the reaction Al(CH3)3* → Al(CH3)2* + CH3* on Rh(111) | r2SCAN+rVV10//rev-vdW-DF2 (remark: the same calculation in rev-vdW-DF2 missed its lab check; the slab's lower magnetic state isn't used) | forward activation barrier from the adsorbed reactant 0.01 eV | transition-state level on the energy profile, with the gas-phase reactant as zero -2.64 eV
reaction MoO(acac)2* → Mo(acac)2* + O* on Mo(110), acac: acetylacetonate | r2SCAN+rVV10//rev-vdW-DF2 (remark: the same calculation in rev-vdW-DF2 missed its lab check) | forward activation barrier from the adsorbed reactant 0.79 eV
gas-phase dissociative ionization e⁻ + InMe(CF3) → In(CF3) + CH3⁺ + 2 e⁻ | PBE0-D3(BJ)//ωB97X-D3(BJ) (remark: not checked against measurements) | 0 K thermochemical limit for the reaction 10.98 eV
amorphous InGaZnO_x (In/Ga/Zn molar ratio 3/1/2), Zn atom (bonded to 4 O; 3.00 Å from the defect) at an O vacancy holding one H (charge -1; as H on metal; the missing O was bonded to 2 In and 2 Zn; nearest metals In at 1.3 Å, In at 1.7 Å, In at 2.8 Å, Zn at 3.8 Å and Ga at 3.8 Å) | HSE06 on r2SCAN geometries (remark: such values missed their lab check; a learned potential made the glass; metals trap two of the electrons, and in HSE06 such forms are almost never as stable as charge +1) | zinc-67 quadrupolar coupling C_Q -10.7 MHz
non-crystalline Si3N4 with 4.3 surface NH2 and 4.3 surface NH per square nanometer, reaction N-H* + Ru(tmm)(CO)3 → N-Ru(CO)3(tmm·H)* (Ru(tmm)(CO)3 = tricarbonyl(trimethylenemethane)ruthenium) at a full inhibitor layer of butylamine (bound by BuNH2 → C4H11N*; 1.7 per nm²), less one molecule per cell,, 1.16 nm² surface unit cell | rev-vdW-DF2//r2SCAN+rVV10 (remark: not checked against measurements; its edge-sharing tetrahedra may be unusually reactive; one patch of a glass that a learned potential made; the slab has a lower form) | reaction energy to the adsorbed products, relative to the separated reactants 0.02 eV
surface reaction BHF2_ads → BHF_ads + F_ads on single-crystal Ir(211) | r2SCAN+rVV10//rev-vdW-DF2 (remark: the same calculation in rev-vdW-DF2 missed its lab check; only an estimate, as no saddle converged) | forward activation barrier from the adsorbed reactant 0.29 eV | transition-state level on the energy profile, with the gas-phase reactant as zero -0.05 eV
InGaZnO4 (amorphous, quench rate = 270 K/ps), O atom (bonded to 2 Ga and 2 Zn at 1.94 to 2.08 Å), defect-free, melt-quenched sample 7 | LAK on r2SCAN geometries (remark: such values missed their lab check; a learned potential made the glass) | nuclear quadrupole coupling constant C_Q of ¹⁷O 2.69 MHz
Ti(CH3)(ads) → Ti(CH2)(ads) + H(ads) on Al-terminated Al3Ti(110) | harmonic transition-state theory on rev-vdW-DF2 (remark: this method missed its lab check on barriers; the program warned about an electronic state; the barrier may be too low, as DFT didn't follow the whole path) | log10 of the reverse rate constant in s⁻¹ at 300 °C, per site at unit coverages 8.0
H-terminated Si0.75Ge0.25(001)-(2×1), reaction H* + H* → H2(g) (recombinative desorption) at the two atoms of one dimer (Si-H and Si-H), surface cell area 2.41 nm² | rev-vdW-DF2//r2SCAN+rVV10 (remark: r2SCAN+rVV10 missed its lab check on barriers; one random arrangement of the alloy) | activation energy Ea 2.50 eV | reverse barrier height with respect to the products in their adsorbed state 0.64 eV
Al(C2H5)(dmap) adsorbed on Al-terminated θ-CuAl2(001), dmap: 1-dimethylamino-2-propoxide | rev-vdW-DF2 | Al-N bond length of the adsorbed species 2.12 Å | longest C–N bond in the adsorbed species 1.49 Å
W substitutional at the Si site of freestanding single-layer WSi2N4 | HSE06 (remark: an unsure charge correction; such values missed their lab check) | E(−1/−2) - E_VBM 3.11 eV | E_CBM - E(−1/−2) -0.47 eV | (-1/-2) charge transition level relative to the vacuum level -2.38 eV
tetragonal (P42/nmc) HfO2 with Ce on 18.8% of the cation sites, stress-free, one quasi-random Hf26Ce6O64 cell | HSE06 on r2SCAN+rVV10 geometries (remark: not checked against measurements; the tetragonal cell is distorted, and is tetragonal only on average) | theoretical energy gap (counting any defect levels) 3.75 eV